DFT results

With r2SCAN, we obtain for the hafnium nitride Hf4N (No. 65) (lattice fixed to that of Ti4N) a density of states within about 0.2 eV of the Fermi level of 0.432 states/eV per atom. Calculations on LaPdAg2 intermetallic (No. 160) with r²SCAN+D3(BJ)-ATM yield a density of states within about 0.2 eV of the Fermi level of 0.462 states/eV per atom and a mean Fermi velocity of 5.423 10⁵ m/s. With LDA, we obtain for WMoRu2 intermetallic (No. 139) a density of states within about 0.2 eV of the Fermi level of 0.989 states/eV per atom and a mean Fermi velocity of 5.816 10⁵ m/s. With PBEsol, we obtain for Zr2VC2N (No. 139) (lattice fixed to that of Zr2TaC2N) a density of states within about 0.2 eV of the Fermi level of 0.584 states/eV per atom, a spin polarisation near the Fermi level of 17.76 %, a largest spin moment on one atom of 0.202 μB, a Drude plasma energy (mean over directions) of 4.659 eV, a Drude plasma energy (in the basal plane) of 4.293 eV and a Drude plasma energy (along c) of 5.317 eV. With r2SCAN, we obtain for TaAu intermetallic (No. 59) a density of states within about 0.2 eV of the Fermi level of 0.442 states/eV per atom, a mean Fermi velocity of 4.717 10⁵ m/s, a shear modulus (Hill average) of 78.04 GPa, a Young's modulus (Hill average) of 208.2 GPa, a Poisson's ratio (Hill average) of 0.334 and a longitudinal speed of sound in a polycrystal of 4.187 km/s. Calculations on Pt2Al (Fm-3m) (on the lattice of Au2Al) with rSCAN yield a density of states within about 0.2 eV of the Fermi level of 0.305 states/eV per atom and a mean Fermi velocity of 9.832 10⁵ m/s. With PBEsol, we obtain for ZrCrAu8 intermetallic (No. 83) a density of states within about 0.2 eV of the Fermi level of 0.381 states/eV per atom, a shear modulus (Hill average) of 44.58 GPa, a Young's modulus (Hill average) of 122.8 GPa, an elastic constant C11 of 208.4 GPa, an elastic constant C12 of 140.8 GPa and an elastic constant C13 of 150.8 GPa. With AM05, we obtain for Zr3In intermetallic (No. 194) a density of states within about 0.2 eV of the Fermi level of 0.957 states/eV per atom. With r²SCAN+rVV10, we obtain for ScZrRuRh intermetallic (No. 216) a density of states within about 0.2 eV of the Fermi level of 0.327 states/eV per atom and a mean Fermi velocity of 4.109 10⁵ m/s. Calculations on CdO (Fm-3m) (+1.6% biaxial strain in the (001) plane) with TM yield a density of states within about 0.2 eV of the Fermi level of 0.197 states/eV per atom, a mean Fermi velocity of 2.169 10⁵ m/s, an energy relative to the unstrained cell of 4.506 meV/atom and a mean in-plane stress, positive in tension of 3.451 GPa. With LDA, we obtain for YScCTe (No. 186) (lattice fixed to that of YScCSe) a density of states within about 0.2 eV of the Fermi level of 0.220 states/eV per atom. With HISS, we obtain for Mo5RuAgAl intermetallic (No. 25) a density of states within about 0.2 eV of the Fermi level of 0.367 states/eV per atom. With rMS-RPBEl, we obtain for Ca3Ag2Ga intermetallic (No. 123) a density of states within about 0.2 eV of the Fermi level of 0.615 states/eV per atom. With SOGGA, we obtain for Pd2AgSn2 intermetallic (No. 164) a density of states within about 0.2 eV of the Fermi level of 0.300 states/eV per atom. With HSE12s, we obtain for the hafnium boride Hf2B (No. 166) a density of states within about 0.2 eV of the Fermi level of 0.449 states/eV per atom. With N12, we obtain for Al4AsSbBi2 (No. 10) a density of states within about 0.2 eV of the Fermi level of 0.406 states/eV per atom. With AM05+U, we obtain for AgCuCl6 (P312) a density of states within about 0.2 eV of the Fermi level of 1.054 states/eV per atom. With PBEsol, we obtain for Fe2Co3Sn intermetallic (No. 164) (lattice fixed to that of Fe2Co3Ge) a density of states within about 0.2 eV of the Fermi level of 1.100 states/eV per atom, a spin polarisation near the Fermi level of -66.75 % and a largest spin moment on one atom of 2.676 μB. Calculations on Ti3NbNi2 intermetallic (No. 123) with PBEsol+SOC yield a density of states within about 0.2 eV of the Fermi level of 1.291 states/eV per atom. Calculations on the vanadium tungsten silicide V6WSi (No. 200) with GAM yield a density of states within about 0.2 eV of the Fermi level of 0.845 states/eV per atom. Calculations on K3NaN4Br2 (No. 8) with BEEF-vdW yield a density of states within about 0.2 eV of the Fermi level of 0.606 states/eV per atom. With r2SCAN, we obtain for CaLaCuGa intermetallic (No. 216) a density of states within about 0.2 eV of the Fermi level of 0.638 states/eV per atom, a mean Fermi velocity of 4.562 10⁵ m/s, a Drude plasma energy (mean over directions) of 4.395 eV and a resistivity times mean free path, ρλ (mean over directions) of 13.77 10⁻¹⁶ Ω m². With GFN1-xTB (tight binding), we obtain for CGe5Si2 (Pmm2) a density of states within about 0.2 eV of the Fermi level of 0.044 states/eV per atom. With r2SCAN, we obtain for the hafnium titanium carbide HfTiC2 (No. 123) a density of states within about 0.2 eV of the Fermi level of 0.124 states/eV per atom. With r2SCAN, we obtain for the palladium manganese oxide PdMnO2 (No. 166) (lattice fixed to that of PdCoO2) a density of states within about 0.2 eV of the Fermi level of 0.504 states/eV per atom, a mean Fermi velocity of 2.703 10⁵ m/s, a spin polarisation near the Fermi level of 20.34 % and a largest spin moment on one atom of 2.870 μB. With WC, we obtain for Ag3Al intermetallic (No. 25) (remark: doubtful: the k-mesh, or the interpolation on it, may be too coarse) a density of states within about 0.2 eV of the Fermi level of 0.301 states/eV per atom. Calculations on SrRhP (P-6m2) with LAK yield a density of states within about 0.2 eV of the Fermi level of 0.875 states/eV per atom. With LDA, we obtain for ScTiAuGa intermetallic (No. 99) (lattice fixed to that of ScTiIrGa) a density of states within about 0.2 eV of the Fermi level of 0.883 states/eV per atom and a mean Fermi velocity of 2.937 10⁵ m/s. Calculations on Zr4CuSnC2 (P-6m2) with r²SCAN+D3(BJ)+SOC yield a density of states within about 0.2 eV of the Fermi level of 0.626 states/eV per atom. Calculations on CoMn7 intermetallic (No. 225) with BLYP yield a density of states within about 0.2 eV of the Fermi level of 1.416 states/eV per atom and a largest spin moment on one atom of 0.003 μB. With LDA, we obtain for the vanadium nickel silicide VNiSi (No. 74) (lattice fixed to that of NbNiSi) a density of states within about 0.2 eV of the Fermi level of 0.940 states/eV per atom. With r²SCAN+rVV10+SOC, we obtain for BaSrMg4In2Ga2 (No. 38) a density of states within about 0.2 eV of the Fermi level of 0.482 states/eV per atom.